Simulation summary

Within RPBE, interstitial Al in AuAl (P21/m) (cell with β = 92°) (remark: the same calculation in r2SCAN missed its lab check on diffusion in compounds; a lower path may exist) is found to have a migration barrier (across (100)) of 0.42 eV, an activation energy of diffusion, formation plus migration (across (100), stoichiometric crystal at 300 °C) of 2.14 eV, a migration barrier (along b) of 0.08 eV, an activation energy of diffusion, formation plus migration (along b, stoichiometric crystal at 300 °C) of 1.79 eV, a migration barrier (across (001)) of 0.61 eV and an activation energy of diffusion, formation plus migration (across (001), stoichiometric crystal at 300 °C) of 2.32 eV.
Within PBE0-D3(BJ)//ωB97X-D3(BJ), the loss of Br⁻ from AsOBr2 on gas-phase electron attachment to leave neutral AsOBr (remark: not checked against measurements) is found to have a thermochemical threshold energy at 0 K of -2.22 eV.
CCCO on Cu(111) was studied in rev-vdW-DF2, where its shortest bond from adsorbate C to surface Cu equals 1.98 Å, its longest C-C bond length within the adsorbate equals 1.30 Å and its C-O bond length within the adsorbate equals 1.18 Å.
interstitial H near the interface of SiO2 on Si0.75Ge0.25(001) strained to Si (5.4 Å into the amorphous SiO2 from interface 1, bonded to 1 O at charge +1, bonded to 1 Si at charge -1) was studied in HISS (remark: one site in one model; a metastable level in HSE06; its depth differs with its charge; the same calculation in HSE06 missed its lab check), where its transition level above valence band of Si0.75Ge0.25 (0/-1) equals 0.53 eV.